Simulation summary

* layered hexagonal (held flat) Al0.75Sc0.25N with Hf on 8.33% of the cation sites and C on 8.33% of the anion sites, stress-free, one quasi-random Al32Sc12Hf4C4N44 cell: r2SCAN meta-GGA (remark: not checked against measurements) lattice constant a 3.441 Å, lattice constant c 4.351 Å